Simulation summary

r2SCAN gives WNb<sub>3</sub>O<sub>8</sub> (space group Cmmm) (pressurized to 12 GPa) a lattice constant a of 6.909 Å, a lattice constant b of 6.939 Å, a c of 5.589 Å, a density of 7.321 g/cm³, a mean nearest-neighbor separation of 1.964 Å and a d<sub>min</sub>(W–first shell) of 1.911 Å.